{"compound": "bare (111) face of copper", "system": "reaction [C2H3O2]* + Hf(MeCp)2Me(OMe) → Me* + [C2H3O2]Hf(MeCp)2(OMe)* (Hf(MeCp)2Me(OMe) = methoxo(methyl)bis(methylcyclopentadienyl)hafnium) at a full inhibitor layer of acetic acid (bound by AcOH → C2H3O2* + ½ H2; 6.7 per nm²), slab cell with a surface area of 1.48 nm²", "method": "r²SCAN+rVV10", "remark": "an unconfirmed saddle", "net Bader charge of the reacting Cu atom at the TS [e]": 0.39, "net Bader charge of the reacting O atom at the TS [e]": -1.30, "net Bader charge of the reacting Hf atom at the TS [e]": 2.38, "net Bader charge of the reacting C atom at the TS [e]": -0.49}